Computed values

When hexagonal WC (P-6m2) (-1% equibiaxial strain in (0001)) is calculated with GGA-PBE, the (0001) out-of-plane strain is 0.367 %.

When Sb2S3 (R-3m) (+0.75% equibiaxial strain in (0001)) is calculated with PBE+D3(BJ), the (0001) out-of-plane strain is -0.775 %.

We ran r²SCAN on VNbCN (P3m1) (-3% equibiaxial strain in (0001)) and found that its (0001) out-of-plane strain is 1.477 %.

We ran GGA-PBEsol on ScGa2AlO6 (R3) (-2% equibiaxial strain in (0001)) and found that its (0001) out-of-plane strain is 1.574 %.

We ran r²SCAN on ordered Sn0.5Ge0.5Te (R-3m) (-0.8% equibiaxial strain in (0001)) and found that its (0001) out-of-plane strain is 0.676 %.

We ran GGA-PBE on gamma-PtBi2 (+2.4% equibiaxial strain in (0001)) and found that its (0001) out-of-plane strain is -2.790 %.

We ran r²SCAN on Cd4SSe2Te (P3m1) (-1.5% equibiaxial strain in (0001)) and found that its (0001) out-of-plane strain is 1.329 %.

We ran rev-vdW-DF2 on TiMo3Se3Te5 (P3m1) (+3% equibiaxial strain in (0001)) and found that its (0001) out-of-plane strain is -1.558 %.